Calculated properties

NbSiC2 in P63mc / optB88-vdW (remark: doubtful: it includes the strain energy of another functional's geometry) / ΔEf 0.1 eV atom⁻¹